At the HSE06 level, Sr₂Ca₂Pt₂Pd [R3m] shows a formation energy from the elements of -0.75 eV per atom.
At the r²SCAN level, a (110)-oriented film of V₅Cr₃ (thickness ≈ 8 Å, Fe substituted for the outermost Cr) shows a workfunction of 4.55 eV.
According to r²SCAN, the neutral chlorine vacancy (VCl) in MnN₄H₈Cl₂ [C2/m] (calculated in a cell of 45 atoms) has a net spin magnetic moment per cell of 14 μB and a largest on-site spin moment of 4.441 μB.
At the r²SCAN+rVV10 level, the (001) surface plane of alpha-TeVO₄ (film 18.1 angstroms in thickness) shows an electron affinity χ of 4.47 eV.
According to LDA, ThCr2Si2-type NpFe₂Ge₂ has a formation energy from the elements of -0.13 eV per atom.
At the r²SCAN level, the (112̄0) surface plane of CaCu₃ [R3̄m] (film 4.1 angstroms in thickness) (remark: doubtful) shows a DOS near EF (about ±0.2 eV) of 0.342 states/eV per atom.
At the BEEF-vdW level, the neutral aluminum vacancy (Vac(Al)) (site 1 of 2) in V₁₂Al₃Sn [Pmmm] (32-atom supercell, elemental reference states) (remark: doubtful: it includes the strain energy of another functional's geometry) shows a defect formation enthalpy ΔHf of 3.42 eV.
According to HSE06, the (101̄0) surface plane of La₆IrSn₂ [P6̄2m] (film 14.7 angstroms in thickness) has a DOS near EF (about ±0.2 eV) of 0.822 states/eV per atom.
According to HSE12s, the (001) surface plane of Ru₆Al₅P [Immm] (film 12.5 angstroms in thickness) (remark: doubtful: it includes the strain energy of another functional's geometry) has a surface energy σ of 2.65 J m-2.
According to GGA-PBEsol, neutral hydrogen at an interstitial site (Hᵢ) in Rh₂PdZn₃ [P4/mmm] (24-atom supercell, elemental reference states) has a defect formation enthalpy ΔHf of 0.12 eV.
At the LDA level, IrNi₅Zn₄ [P4/mmm] (remark: doubtful: it includes the strain energy of another functional's geometry) shows a formation energy from the elements of -0.24 eV per atom.
At the HSE06 level, Ta₄MoCr [P4/mmm] shows a calculated electronic band gap of 0.00 eV.
At the HSE06 level, the (110) surface plane of RbAlO₂ [I4̄2d] (film 4.0 angstroms in thickness) shows an electron affinity χ of 1.54 eV.
At the MS0 level, BaNi₂Ga₂ [I4/mmm] (remark: doubtful: it includes the strain energy of another functional's geometry) shows a formation energy from the elements of -0.23 eV per atom.
According to r²SCAN, the (100) surface of Nb8Co [I4/mmm] (4.8 Å film) (remark: doubtful) has a workfunction of 3.68 eV.
According to HSE06, Ti₄Nb₄Mo₇Pb [Immm] (closely spaced dopants) has a DOS near EF (about ±0.4 eV) of 0.790 states/eV per atom.
At the HSE06 level, Cu₇In₆ [R3̄m] (remark: doubtful: it includes the strain energy of another functional's geometry) shows a formation energy from the elements of 0.00 eV per atom.
At the r²SCAN level, PdIn₃ [Cmcm] shows a DOS near EF (about ±0.4 eV) of 0.326 states/eV per atom.
At the GGA-PBEsol level, a neutral silver-on-indium antisite defect (AgIn) (10-fold site) in SrAg₄In₈ [C2/m] (calculated in a cell of 26 atoms) shows a DOS near EF (about ±0.4 eV) of 0.319 states/eV per atom.
At the GGA-PBEsol level, Sc₈AgAu₃Hg₂Al₂ [Cm] shows a DOS near EF (about ±0.4 eV) of 0.842 states/eV per atom, an ω_max(Γ) of the simulation cell of 298.7 cm^-1 and a ΔE_mix vs. R3̄m Sc₄Ag₂HgAl and R3̄m Sc₄Au₂HgAl of -1.326 meV atom⁻¹.
According to LDA, TiMo₃S₇Se [Pm] has a DOS near EF (about ±0.4 eV) of 0.329 states/eV per atom.
At the HSE06 level, Hf₅Fe₄Cu [P4/mmm] shows a DOS near EF (about ±0.2 eV) of 0.263 states/eV per atom.
At the r²SCAN level, Pb₂SnSe₃ [C2/m] shows a mean atomic volume of 28.8 Å3/atom.
At the PET-OMat-S (machine-learned potential) level, HfNbC [Cm] (remark: doubtful: the cell and its end members may not have kept one structure) shows a ΔE_mix vs. P3̄m1 Nb₂C and P3̄m1 Hf₂C of 14.4 meV atom⁻¹.